Computed values

| formula | symmetry | method | remark | formation energy [eV per atom] | lab value |
|---|---|---|---|---|---|
| A15 Nb3Ga | - | DFT (r2SCAN) | - | -0.24 | - |
| monoclinic MgMoO4 | P2_1/c, No. 14 | DFT (LDA) | - | -2.44 | MgMoO4 (C2/m): formation enthalpy = -329.9 kcal/mol (298 K) |
| monoclinic InAlBSb3 | Cm, No. 8 | r2SCAN+D3(BJ)-ATM | doubtful: it includes the strain energy of another functional's geometry | 0.09 | - |
| trigonal TiMo3S5Se3 | P3m1, No. 156 | rVV10 | - | -0.75 | - |
| tetragonal FeMn2CoAl2 | I4/mmm, No. 139 | BLYP | doubtful: it includes the strain energy of another functional's geometry | -0.18 | - |
| trigonal In6P2As3Sb | P3m1, No. 156 | optB86b-vdW | - | -0.13 | - |
| trigonal K3Ta2BiO9 | P-3m1, No. 164 | SCAN+rVV10 | - | -2.40 | - |
| tetragonal ZnInGe | P4/nmm, No. 129 | DFT-PBEsol | - | 0.13 | - |
| tetragonal CaLaPrZn | I4/mmm, No. 139 | DFT-PBEsol | - | -0.03 | - |
| BiSb3S2Te4 | R3m | r2SCAN+D3(BJ)-ATM | - | -0.20 | - |
| trigonal Zr4Si2CN | P-3m1, No. 164 | PET-OMat-S (machine-learned potential) | - | -1.00 | - |
| tetragonal Ca8CdPd3 | P422, No. 89 | DFT-PBEsol | - | -0.42 | - |
| tetragonal ordered W0.5Mo0.5Si1.75Ge0.25 | I4mm, No. 107 | r2SCAN+SOC | - | -0.32 | - |
| orthorhombic Sr4Ir2Pt2C3N | Fmmm, No. 69 | DFT (r2SCAN) | - | -0.45 | - |
| orthorhombic Cs2SeS2 | Cmc2_1, No. 36 | PET-OMat-S (machine-learned potential) | - | -0.84 | - |
| tetragonal LaAu2Cu2 | I4/mmm, No. 139 | hybrid DFT (HSE06) | - | -0.40 | - |
| tetragonal Pb2MnO2Cl2 | I4/mmm, No. 139 | r2SCAN+rVV10 | - | -1.53 | - |
| orthorhombic Sc2Al2AsS3 | Imm2, No. 44 | DFT-PBEsol | - | -1.13 | - |
| tetragonal Ba2GaO3Br | P4/nmm, No. 129 | PBEsol+D3(BJ) | doubtful: it includes the strain energy of another functional's geometry | -2.66 | - |
| rhombohedral ordered Mg0.2Zn0.8S0.2Se0.8 | R3m, No. 160 | PET-OMat-S (machine-learned potential) | - | -0.82 | - |
| cubic Ba2ScRuO6 | Fm-3m, No. 225 | mBEEF | not the ground state | -2.76 | - |
| rhombohedral FrBaF3 | R3c, No. 161 | DFT (r2SCAN) | - | -3.57 | - |
| monoclinic Ni2B | C2/m, No. 12 | r2SCAN-L | doubtful: it includes the strain energy of another functional's geometry | -0.25 | Ni2B (tetragonal, I4/mcm): formation enthalpy = -63.8 kJ/mol, or -0.22 eV/atom (298 K) |
| Zr4InSnN2 | P-6m2 | hybrid DFT (HSE06) | - | -1.20 | - |